formula & symmetry & system & theory & average volume per atom [A^3/atom] \\
\hline
Al2CS & #115 & - & PET-OMat-S (machine-learned potential) & 15.5 \\
VIn3O7 & #160 & biaxial ε∥ = -2%, (0001) plane & hybrid DFT (HSE06) & 14.6 \\